crystal  system  method  remark  core-level C 1s binding-energy shift (relative to C bonded to 3 H and C in gaseous Hf(NEtMe)4) [eV]  initial-state part of the C 1s shift (relative to C bonded to 3 H and C in gaseous Hf(NEtMe)4) [eV]  final-state (screening) part of the C 1s shift (relative to C bonded to 3 H and C in gaseous Hf(NEtMe)4) [eV]
silanol-terminated SiO2 (α-cristobalite, (101) face) with 4.9 single ≡Si–OH sites per nm²  C atom (in a molecule with no bond to the surface; bonded to 3 H and C; C-C 1.51 Å; one of 3 alike) of intact adsorbed Hf(NEtMe)4, coverage 0.61 per nm²  r2SCAN ΔSCF on r2SCAN+rVV10 geometries  not checked against measurements; at best metastable, as a reacted form is lower  -0.24  0.51  -0.75